DFT results

With DFT (r2SCAN), we obtain for tetragonal CoNi₉Zn₂ (No. 123) a shortest Co–Ni bond length of 2.45 Å, a minimum Ni–Ni interatomic distance of 2.45 Å and a shortest Ni–Zn bond length of 2.48 Å.
Calculations on orthorhombic RbTl₄Cl₅ (No. 71) with r²SCAN+rVV10 yield a shortest Tl–Cl bond length of 3.17 Å and a shortest Rb–Cl bond length of 3.20 Å.
Calculations on rhombohedral Pt₂AgSi₄ (No. 166) with DFT (r2SCAN) yield a shortest Pt–Si bond length of 2.43 Å and a shortest Pt–Ag bond length of 2.70 Å.
With DFT (r2SCAN), we obtain for trigonal K₂Cr₂HAsO₁₀ (No. 145) a shortest H–O bond length of 1.02 Å, a shortest Cr–O bond length of 1.60 Å, a shortest As–O bond length of 1.63 Å and a shortest K–O bond length of 2.70 Å.
Calculations on monoclinic H₂SeBr₆ (No. 15) with r²SCAN+rVV10 yield a shortest H–Br bond length of 1.44 Å and a shortest Se–Br bond length of 2.38 Å.
With r²SCAN+rVV10, we obtain for SbSAt (Pnma) a shortest Sb–S bond length of 2.47 Å and a shortest Sb–At bond length of 3.18 Å.
Calculations on tetragonal Hf₆InSn (No. 123) with DFT (r2SCAN) yield a minimum Hf–Hf interatomic distance of 3.12 Å, a shortest Hf–In bond length of 3.12 Å and a shortest Hf–Sn bond length of 3.12 Å.
With DFT (r2SCAN), we obtain for CaZn3 (Cmcm) a minimum Zn–Zn interatomic distance of 2.57 Å and a shortest Ca–Zn bond length of 2.94 Å.
Calculations on Y3NiPt2In3 (P-62m) with DFT (r2SCAN) yield a shortest Ni–In bond length of 2.66 Å, a shortest Pt–In bond length of 2.93 Å and a shortest Y–Pt bond length of 2.97 Å.
With DFT (r2SCAN), we obtain for monoclinic NiNb₄C₂S₄ (No. 10) a shortest Nb–C bond length of 2.19 Å and a shortest Ni–S bond length of 2.39 Å.
Calculations on NiRu3Rh2 (P-1) with DFT (r2SCAN) yield a minimum Ru–Ru interatomic distance of 2.59 Å, a minimum Rh–Rh interatomic distance of 2.61 Å, a shortest Ni–Rh bond length of 2.62 Å and a shortest Ni–Ru bond length of 2.62 Å.
Calculations on AcZnI (P-3m1) with r²SCAN+rVV10 yield a minimum Zn–Zn interatomic distance of 2.61 Å, a shortest Zn–Ac bond length of 3.29 Å and a shortest Ac–I bond length of 3.43 Å.
With r²SCAN+rVV10, we obtain for rhombohedral AgBiIn₄Se₈ (No. 160) a shortest Ag–Se bond length of 2.59 Å, a shortest In–Se bond length of 2.62 Å and a shortest Bi–Se bond length of 2.83 Å.
With r²SCAN+rVV10, we obtain for orthorhombic germanium(II) oxide (GeO) (No. 31) a shortest Ge–O bond length of 1.92 Å.
Calculations on Rb2PaOCl5 (I4mm) with r²SCAN+rVV10 yield a shortest Pa–O bond length of 1.84 Å, a shortest Pa–Cl bond length of 2.60 Å and a shortest Rb–Cl bond length of 3.53 Å.
With DFT (r2SCAN), we obtain for cubic ScRh₂In (No. 225) a shortest Rh–In bond length of 2.77 Å and a shortest Sc–Rh bond length of 2.77 Å.
With r²SCAN+rVV10, we obtain for triclinic C₂₅H₃₀Cl₂FeN₆O₈ (No. 1) a shortest H–C bond length of 1.08 Å, a shortest N–C bond length of 1.15 Å, a minimum C–C interatomic distance of 1.38 Å, a shortest O–Cl bond length of 1.44 Å and a shortest N–Fe bond length of 1.88 Å.
With DFT (r2SCAN), we obtain for tetragonal Zr₄NiPd (No. 124) a minimum Ni–Ni interatomic distance of 2.68 Å, a minimum Pd–Pd interatomic distance of 2.68 Å and a shortest Zr–Ni bond length of 2.74 Å.
Calculations on alpha-Co₃Sn₂ with DFT (r2SCAN) yield a minimum Co–Co interatomic distance of 2.46 Å and a shortest Co–Sn bond length of 2.56 Å.
With r²SCAN+rVV10, we obtain for Ba2AuN (R-3m) a shortest Ba–N bond length of 2.76 Å and a shortest Ba–Au bond length of 3.36 Å.
Calculations on monoclinic ordered LiTlSe₁.₅S₀.₅ (No. 5) with r²SCAN+rVV10 yield a shortest Li–S bond length of 2.40 Å, a shortest Li–Se bond length of 2.53 Å and a shortest Tl–S bond length of 2.56 Å.
With DFT (r2SCAN), we obtain for Sr2AgAu (Pmc21) a shortest Ag–Au bond length of 2.90 Å and a shortest Sr–Au bond length of 3.30 Å.
With DFT (r2SCAN), we obtain for SrCaRhCu (Amm2) a shortest Rh–Cu bond length of 2.45 Å, a shortest Ca–Cu bond length of 2.96 Å and a shortest Sr–Rh bond length of 3.11 Å.
With r²SCAN+rVV10, we obtain for CuZr4Te8 (F-43m) a shortest Cu–Te bond length of 2.53 Å and a shortest Zr–Te bond length of 2.89 Å.
With DFT (r2SCAN), we obtain for monoclinic MnFe₃Te₄ (No. 8) a shortest Fe–Te bond length of 2.62 Å and a shortest Mn–Te bond length of 2.70 Å.
With r²SCAN+rVV10, we obtain for Na6I5Br (C2/m) a shortest Na–Br bond length of 3.04 Å and a shortest Na–I bond length of 3.15 Å.
Calculations on Rb2Pu2Br7 (Cmmm) with r²SCAN+rVV10 yield a shortest Pu–Br bond length of 3.00 Å and a shortest Rb–Br bond length of 3.32 Å.
Calculations on Ca2Fe3O8 (P-1) with r²SCAN+U yield a shortest Fe–O bond length of 1.85 Å and a shortest Ca–O bond length of 2.29 Å.
With DFT (r2SCAN), we obtain for orthorhombic La₃ScSi₂ (No. 71) a shortest Sc–Si bond length of 3.01 Å and a shortest La–Si bond length of 3.13 Å.
With DFT (r2SCAN), we obtain for Ti2TaRu (P4/mmm) a shortest Ti–Ru bond length of 2.65 Å and a shortest Ti–Ta bond length of 2.86 Å.
Calculations on hexagonal molybdenum(IV) sulfide (MoS₂) (No. 187) with r²SCAN+rVV10 yield a shortest Mo–S bond length of 2.40 Å.
Calculations on orthorhombic Hf₃TaC₄ (No. 65) with DFT (r2SCAN) yield a shortest Ta–C bond length of 2.26 Å and a shortest Hf–C bond length of 2.29 Å.